Simulation summary

| Crystal | Symmetry | Theory | Intrinsic carrier concentration at 900 K [per cm³] |
|---|---|---|---|
| Ruddlesden–Popper Nd2Ti2O5S2 | - | HSE06 | 6.7e+14 |
| calcium nitride | R-3c, #167 | HSE06 + spin-orbit coupling | 4.3e+15 |